Computed values

* cubic gallium phosphide, P vacancy next to a Mg substitutional on Ga (VP–MgGa), charge +1, spin 1/2, about C3v symmetry, nucleus: P with 4 Ga at 2.36 Å, 5.77 Å from the atom with the most spin, mean of 6 alike: PBEsol on HSE06 geometries (remark: this charge is never the stable one; the isotropic part lacks core polarization; in a test radical the isotropic part was over 25% off the all-electron value) ³¹P Fermi contact hyperfine constant 15.0 MHz, ³¹P anisotropic hyperfine coupling constant b (A∥ = a + 2b) 1.40 MHz